crystal & symmetry & case & functional & remark & result \\
\hline
Ca3Hf2O7 & Cmc21 & - & r2SCAN meta-GGA & - & bulk modulus B$_{0}$ 150 GPa \\
Ga2SbSe & P-3m1 & - & r2SCAN+D4 & - & bulk modulus B$_{0}$ 36 GPa \\
Ba15V32Sb2O83(SeO3)15 & P1 & - & r2SCAN meta-GGA & - & mean atomic volume 14.2 Å^3/atom \\
Cr3Nb9S16 & C2/m & - & HSE06 hybrid DFT & - & calculated E$_{g}$^dir 0.56 eV \\
monoclinic Sr$_{32}$O$_{31}$ & P2/m, #10 & - & r2SCAN meta-GGA & - & bulk modulus B$_{0}$ 89 GPa \\
orthorhombic Hg$_{4}$SeS$_{3}$ & Pmn2$_{1}$, #31 & hydrogen at an interstitial site ($\mathrm{H_{i}}$) & a hydrogen-like model (on r2SCAN+rVV10's band mass) & a hydrogen-like estimate & distance of the deepest charge transition level from the closer band edge 0.00 eV; position of the defect's donor level below E$_{CBM}$ 0.00 eV \\
orthorhombic copper(II) metavanadate (CuV$_{2}$O$_{6}$) & Pbcn, #60 & - & HSE06 hybrid DFT & - & calculated bandgap 2.98 eV \\
monoclinic KNa$_{2}$Cu$_{2}$AgP$_{2}$ & C2/m, #12 & neutral vacant copper site ($\mathrm{Va_{Cu}}$), Cu-rich regime & r2SCAN meta-GGA & - & defect formation energy 1.25 eV \\
orthorhombic Ac$_{2}$IrN$_{3}$ & Immm, #71 & - & r2SCAN+rVV10 & - & magnetic moment 0.00 μB/atom \\
tetragonal Ni$_{2}$Sn$_{5}$ & I4/mmm, #139 & - & DFT-LDA & - & bulk modulus B$_{0}$ 90 GPa \\
triclinic ScPaHf$_{23}$Si$_{7}$O$_{64}$ & P1, #1 & - & r2SCAN meta-GGA & - & mean atomic volume 10.7 Å^3/atom \\
Zr4NiGe & I422 & - & DFT (PBEsol) & - & ρ 7.38 g/cc; formation energy with respect to competing phases 44 meV/atom; density of states at the Fermi level 1.14 per eV per atom \\
spinel Li$_{2}$ZnMn$_{3}$O$_{8}$ & - & - & r2SCAN meta-GGA & - & bulk modulus B$_{0}$ 145 GPa \\
hexagonal NiAu$_{2}$Pb$_{6}$ & P$\bar{6}$2m, #189 & - & r2SCAN meta-GGA & - & mean atomic volume 24.7 Å^3/atom \\
trigonal Cd$_{3}$In$_{3}$As$_{2}$PSe$_{3}$ & P3m1, #156 & - & r2SCAN meta-GGA & - & ΔE$_{f}$ -0.56 eV per atom \\
rhombohedral BaYPt$_{4}$ & R$\bar{3}$m, #166 & - & r2SCAN meta-GGA & - & magnetic moment 0.00 μB/atom \\
triclinic Ge$_{6}$Si$_{6}$AsS$_{26}$ & P1, #1 & - & r2SCANh & - & calculated bandgap 1.38 eV \\
tetragonal BaCu$_{6}$Al$_{5}$ & I$\bar{4}$2d, #122 & - & r2SCAN meta-GGA & - & shear modulus 69 GPa; elastic modulus 168 GPa \\
cubic Sc$_{3}$TiO$_{6}$ & Ia$\bar{3}$, #206 & - & r2SCAN+U & - & shear modulus 80 GPa; elastic modulus 209 GPa \\
triclinic CaFe$_{4}$(AsO$_{4}$)$_{2}$(SO$_{4}$)$_{4}$ & P1, #1 & - & r2SCAN+rVV10 & - & ρ 3.44 g/cc; formation energy with respect to competing phases 35 meV/atom; cohesive energy 4.76 eV per atom \\
tetragonal ScTi$_{2}$Ni$_{4}$Pd$_{5}$ & P4/mmm, #123 & - & r2SCAN meta-GGA & - & mean atomic volume 13.6 Å^3/atom \\
orthorhombic CsCeZnSe$_{2}$S & Cmcm, #63 & - & r2SCAN meta-GGA & - & ρ 4.72 g/cc; formation energy with respect to competing phases 3 meV/atom; cohesive energy 4.05 eV per atom \\
hexagonal Mg$_{2}$InN & P6$_{3}$/mmc, #194 & - & r2SCAN+rVV10 & - & magnetic moment 0.00 μB/atom \\
triclinic LiGaSiTeS$_{3}$ & P1, #1 & - & r2SCAN meta-GGA & - & ρ 3.31 g/cc; formation energy with respect to competing phases 45 meV/atom; cohesive energy 3.72 eV per atom \\